Calculated properties

Y3AgZn2 in P4/mmm, (1 1 0)-oriented surface, 7.5 Å thick layer by PET-OMAD-S (machine-learned potential) => surface energy 1.01 J/m²